When YAuTe2 (P3m1) (temperature: 900, bands: hse06, carriers: holes, doping: 19) is calculated with strained cells' levels (r2SCAN, without spin-orbit coupling), the hole deformation potential Ξh is 2.3 eV.
We ran strained cells' levels (r2SCAN, without spin-orbit coupling) on MgSb2 (I4122) (temperature: 300, bands: hse06, carriers: holes, doping: 19) and found that its hole deformation potential Ξh is 1.0 eV.
We ran strained cells' levels (r2SCAN, without spin-orbit coupling) on TlCu2VTe4 (Cc) (temperature: 600, bands: hse06, carriers: holes, doping: 19) and found that its hole deformation potential Ξh is 1.3 eV.
We ran strained cells' levels (r2SCAN, without spin-orbit coupling) on SnTe (Pnma) (temperature: 300, bands: hse06, carriers: holes, doping: 19) and found that its hole deformation potential Ξh is 3.1 eV.
We ran strained cells' levels (r2SCAN, without spin-orbit coupling) on AgScS2 (R-3m) (temperature: 600, bands: hse06, carriers: holes, doping: 19) and found that its hole deformation potential Ξh is 2.0 eV.
When Li2CuSb (F-43m) (temperature: 600, bands: hse06, carriers: holes, doping: 19) is calculated with strained cells' levels (r2SCAN, without spin-orbit coupling), the hole deformation potential Ξh is 1.8 eV.
When YInS2 (R-3m) (temperature: 600, bands: hse06, carriers: holes, doping: 19) is calculated with strained cells' levels (r2SCAN, without spin-orbit coupling), the hole deformation potential Ξh is 3.6 eV.
We ran strained cells' levels (r2SCAN, without spin-orbit coupling) on HgAsP (C2221) (temperature: 600, bands: hse06, carriers: holes, doping: 19) and found that its hole deformation potential Ξh is 0.7 eV.
We ran strained cells' levels (r2SCAN, without spin-orbit coupling) on Ba4In2Te2Se5 (P4/mbm) and found that its hole deformation potential Ξh is 0.5 eV.
We ran strained cells' levels (r2SCAN, without spin-orbit coupling) on Ba6N2Se3 (R-3c) (temperature: 600, bands: hse06, carriers: holes, doping: 19) and found that its hole deformation potential Ξh is 1.5 eV.
We ran strained cells' levels (r2SCAN, without spin-orbit coupling) on Cu3AuO2 (R-3m) (temperature: 600, bands: hse06, carriers: holes, doping: 19) and found that its hole deformation potential Ξh is 3.7 eV.
When Ag2ZnTiSe4 (I-42m) (temperature: 600, bands: hse06, carriers: holes, doping: 19) is calculated with strained cells' levels (r2SCAN, without spin-orbit coupling), the hole deformation potential Ξh is 1.9 eV.
When AgScSe2 (R3m) (temperature: 300, bands: hse06, carriers: holes, doping: 19) is calculated with strained cells' levels (r2SCAN, without spin-orbit coupling), the hole deformation potential Ξh is 2.1 eV.
We ran strained cells' levels (r2SCAN, without spin-orbit coupling) on Au2S (Pn-3m) (temperature: 600, bands: hse06, carriers: holes, doping: 19) and found that its hole deformation potential Ξh is 2.9 eV.
We ran strained cells' levels (r2SCAN, without spin-orbit coupling) on Ga2Te5 (Cmc21) (temperature: 600, bands: hse06, carriers: holes, doping: 19) and found that its hole deformation potential Ξh is 1.9 eV.
We ran strained cells' levels (r2SCAN, without spin-orbit coupling) on half-Heusler FeTiTe (temperature: 300, bands: hse06, carriers: holes, doping: 19) and found that its hole deformation potential Ξh is 1.6 eV.
When WFeGe (F-43m) (temperature: 900, bands: hse06, carriers: holes, doping: 19) is calculated with strained cells' levels (r2SCAN, without spin-orbit coupling), the hole deformation potential Ξh is 1.4 eV.
We ran strained cells' levels (r2SCAN, without spin-orbit coupling) on SnGeTeS (R3m) (temperature: 300, bands: hse06, carriers: holes, doping: 19) and found that its hole deformation potential Ξh is 3.7 eV.
When Ru2GeSi (P21) (temperature: 600, bands: hse06, carriers: holes, doping: 19) is calculated with strained cells' levels (r2SCAN, without spin-orbit coupling), the hole deformation potential Ξh is 1.5 eV.
When Ba2AgBi (Fm-3m) (temperature: 300, bands: hse06, carriers: holes, doping: 19) is calculated with strained cells' levels (r2SCAN, without spin-orbit coupling), the hole deformation potential Ξh is 0.2 eV.
We ran strained cells' levels (r2SCAN, without spin-orbit coupling) on AgZnAuSiTe4 (I-4) (temperature: 600, bands: hse06, carriers: holes, doping: 19) and found that its hole deformation potential Ξh is 2.6 eV.
We ran strained cells' levels (r2SCAN, without spin-orbit coupling) on Na3HTe (P63/mmc) and found that its hole deformation potential Ξh is 1.3 eV.
When CdGe6Te7 (R3m) is calculated with strained cells' levels (r2SCAN, without spin-orbit coupling), the hole deformation potential Ξh is 3.3 eV.
We ran strained cells' levels (r2SCAN, without spin-orbit coupling) on Ag2InAlTe4 (I-4) (temperature: 600, bands: hse06, carriers: holes, doping: 19) and found that its hole deformation potential Ξh is 2.2 eV.